The (100) surface of B3Al2As5 (C2) (12.4 Å film) was studied in r2SCAN, where its electron affinity (EA) equals 3.73 eV. the (001) Cs₃HF₂ surface (Immm) (film 6.4 angstroms in thickness) was studied in HSE06@PBE, where its electron affinity (EA) equals 0.65 eV. Within PBE, a freestanding sheet of GeSe₂ is found to have an electron affinity (EA) of 4.36 eV. The (110) surface of theta-Al2O3 (C2/m) (11.4 Å film) was studied in vdW-DF-cx, where its electron affinity (EA) equals 3.41 eV. Experiment gives Al2O3 (phase not stated) an electron affinity of 1.92 eV. Within HSE06@PBE, the (010) ordered Hf₀.₅Zr₀.₅O₂ surface (Pc) (film 10.1 angstroms in thickness) is found to have an electron affinity (EA) of 2.97 eV. Within PBE, the (001) Hg₂P₃Cl surface (C2/c) (film 11.2 angstroms in thickness) is found to have an electron affinity (EA) of 4.74 eV. Within rSCAN, a freestanding sheet of Bi₆Te₆Se₂S is found to have an electron affinity (EA) of 4.61 eV. The (110) surface plane of tin platinum sulfide SnPtS₄ (Imma) (film 5.1 angstroms in thickness) was studied in LDA, where its electron affinity (EA) equals 5.53 eV. the (100) tetragonal WO₃ surface (P4/ncc) (film 13.1 angstroms in thickness) was studied in vdW-DF-cx, where its electron affinity (EA) equals 7.28 eV. Experimentally, WO3 (P21/c) has an electron affinity of 6.4 eV. Within PBE+D3(BJ), the (010) surface of In3PAsSb (Imm2) (6.6 Å film) is found to have an electron affinity (EA) of 4.45 eV. The (001) surface plane of stishovite (SiO₂) (P4₂/mnm) (film 4.0 angstroms in thickness) was studied in PBE, where its electron affinity (EA) equals 4.77 eV. As measured, SiO2 (amorphous) has an electron affinity of 0.9 eV (300 K, approximate). Within PBEsol, the (110) surface plane of sodium silver oxide NaAgO (I4/mmm) (film 13.2 angstroms in thickness) is found to have an electron affinity (EA) of 2.54 eV. Within HSE06@PBE, the (001) surface plane of potassium sodium telluride KNaTe (Pnma) (film 4.7 angstroms in thickness) is found to have an electron affinity (EA) of 1.19 eV. Within PBE+D3(BJ), the (100) matlockite-type BaFI surface (P4/nmm) (film 11.5 angstroms in thickness) is found to have an electron affinity (EA) of 1.49 eV. Within PBE, the (001) surface of YSc2N3 (Immm) (9.8 Å film) is found to have an electron affinity (EA) of 3.46 eV. the (010) ordered Ga₀.₇₅Al₀.₂₅As surface (Cm) (film 10.2 angstroms in thickness) was studied in PW91, where its electron affinity (EA) equals 4.23 eV.